{"compound": "In-Ga-Zn oxide (amorphous, 2:1:3 metal atomic ratio)", "system": "Ga atom (bonded to 4 O at 1.83 to 1.91 Å), non-defective cell, melt-quench realization 3", "method": "LAK on r2SCAN geometries", "remark": "such values missed their lab check; a learned potential made the glass", "quadrupole coupling C_Q of ⁷¹Ga [MHz]": 11.6}
{"compound": "anatase TiO2", "system": "(Mg_Ti + N_O) complex, charge 0, spin 1/2, about Cs symmetry, nucleus: Ti with 5 O at 1.77 to 2.06 Å and 1 N at 2.02 Å, 2.02 Å from the atom with the most spin", "method": "hybrid DFT (HSE06)", "principal ⁴⁷Ti hyperfine value (smallest in size) [MHz]": 3.02, "principal ⁴⁷Ti hyperfine value (middle in size) [MHz]": 3.07, "principal ⁴⁷Ti hyperfine value (largest in size) [MHz]": 4.20, "core-polarization part of the isotropic ⁴⁷Ti hyperfine coupling [MHz]": -0.09}